Simulation summary

Fm-3m Al(111)/R-3m Al<sub>4</sub>C<sub>3</sub>(0001) junction / r2SCAN+rVV10 / shortest interatomic distance across the interface 2.11 Å / interfacial dipole energy 0.686 eV
Pnma SrY<sub>2</sub>O<sub>4</sub>(101) with a R-3m RbDyO<sub>2</sub>(10-14) overlayer, coincidence cell 2 / r2SCAN+rVV10 with HSE06 band edges (remark: 4f levels left out) / valence band offset E<sub>v</sub>(RbDyO<sub>2</sub>) − E<sub>v</sub>(SrY<sub>2</sub>O<sub>4</sub>) 0.285 eV / conduction band offset E<sub>c</sub>(RbDyO<sub>2</sub>) − E<sub>c</sub>(SrY<sub>2</sub>O<sub>4</sub>) 0.0209 eV
Cmce LaOS(110)/P4<sub>2</sub>/mnm SnO<sub>2</sub>(101) junction / r2SCAN+rVV10 / interfacial work of separation 0.987 J m⁻² / shortest interatomic distance across the interface 2.50 Å / interfacial dipole energy -2.03 eV
1L-WSSe/1L-BiOBr / HSE06 with r2SCAN's spin-orbit shift / theoretical bandgap of BiOBr 3.08 eV / theoretical bandgap of WSSe 1.90 eV
Y contact to ZnS(110) / DFT-r2SCAN / γ<sub>int</sub> -4.98 J m⁻²
P2<sub>1</sub>/m Bi<sub>2</sub>In<sub>4</sub>S<sub>9</sub>(001)/Fm-3m LiBr(100) junction / r2SCAN+rVV10 / interfacial work of separation 0.412 J m⁻² / shortest interatomic distance across the interface 2.45 Å / interfacial dipole energy -0.0171 eV
F-43m ErAuSn(110)/P3<sub>2</sub>21 SiO<sub>2</sub>(01-11) junction / r2SCAN+rVV10 / interfacial work of separation 1.81 J m⁻² / shortest interatomic distance across the interface 2.10 Å / interfacial dipole energy 0.0157 eV
R-3m Sb(0001)/P6<sub>3</sub>/mmc Al<sub>5</sub>C<sub>3</sub>N(0001) junction / r2SCAN+rVV10 / shortest interatomic distance across the interface 3.13 Å / interfacial dipole energy 0.370 eV
F-43m GaN(111)B/Pmn2<sub>1</sub> AgCd<sub>2</sub>GaS<sub>4</sub>(110) junction, coincidence cell 2 / r2SCAN+rVV10 / shortest interatomic distance across the interface 1.77 Å
1L-GeS/1L-MoSi<sub>2</sub>N<sub>4</sub> / r2SCAN+rVV10 with HSE06 band edges / conduction band offset E<sub>c</sub>(GeS) − E<sub>c</sub>(MoSi<sub>2</sub>N<sub>4</sub>) 0.474 eV
I4/mcm Mo<sub>5</sub>Si<sub>3</sub>(110)/I4/mcm Mo<sub>5</sub>Ge<sub>3</sub>(110) junction / r2SCAN+rVV10 / interfacial work of separation 5.37 J m⁻² / shortest interatomic distance across the interface 2.52 Å / contact potential difference 0.390 eV
Pm-3m ScPt(110) contact to Fm-3m KF(100), coincidence cell 2 / r2SCAN+rVV10 with HSE06 band edges (remark: this method failed a lab check: a barrier's change between two metals on one substrate) / E<sub>c</sub> − E<sub>F</sub> at the interface 0.898 eV / E<sub>F</sub> − E<sub>v</sub> at the interface 7.50 eV
Fm-3m BaO(100) with a C2/m Al<sub>2</sub>O<sub>3</sub>(100) overlayer / r2SCAN+rVV10 with HSE06 band edges / valence band offset E<sub>v</sub>(Al<sub>2</sub>O<sub>3</sub>) − E<sub>v</sub>(BaO) -1.12 eV / conduction band offset E<sub>c</sub>(Al<sub>2</sub>O<sub>3</sub>) − E<sub>c</sub>(BaO) 2.29 eV
R-3m NaYS<sub>2</sub>(10-14) with a C222<sub>1</sub> BaNb<sub>2</sub>O<sub>6</sub>(001) overlayer / r2SCAN+rVV10 with HSE06 band edges / valence band offset E<sub>v</sub>(BaNb<sub>2</sub>O<sub>6</sub>) − E<sub>v</sub>(NaYS<sub>2</sub>) -1.96 eV / conduction band offset E<sub>c</sub>(BaNb<sub>2</sub>O<sub>6</sub>) − E<sub>c</sub>(NaYS<sub>2</sub>) -0.797 eV
Ag<sub>2</sub>GeO<sub>3</sub> (space group P2<sub>1</sub>2<sub>1</sub>2<sub>1</sub>) / DFT-HSE06 / theoretical minimum direct energy gap 1.31 eV
V2GaC (space group P63/mmc) / DFT-r2SCAN / modulus of elasticity in shear 132 GPa / Young's modulus E 321 GPa